Calculated properties

* tin disulfide (Ibam, orthorhombic): rVV10 lowest optical phonon at the zone centre (negative if imaginary) 53.07 cm⁻¹
* S4 Se3 Zn7 (R3m, rhombohedral): optB88-vdW lowest optical phonon at the zone centre (negative if imaginary) 32.91 cm⁻¹
* Au3 Co2 (R-3m, rhombohedral): MACE-MPA-0 (machine-learned potential) lowest optical phonon at the zone centre (negative if imaginary) 38.95 cm⁻¹
* Lu1 N1 Sc3 (Pm-3m, cubic): PBEsol lowest optical phonon at the zone centre (negative if imaginary) 146.1 cm⁻¹
* LiBSe2 (P3m1): LDA lowest optical phonon at the zone centre (negative if imaginary) 56.34 cm⁻¹
* Ir2 Pd1 (I4/mmm, tetragonal), +1.6% biaxial strain in the (001) plane: PET-OMat-S (machine-learned potential) lowest optical phonon at the zone centre (negative if imaginary) 119.6 cm⁻¹
* PdAl2Si2 (P-3m1): PET-OMat-S (machine-learned potential) lowest optical phonon at the zone centre (negative if imaginary) 113.5 cm⁻¹
* ordered Mg0.75Zn0.25O (R-3m, rhombohedral), +1% uniaxial strain along [11-20]: rigid-ion Morse (force field) lowest optical phonon at the zone centre (negative if imaginary) 128.0 cm⁻¹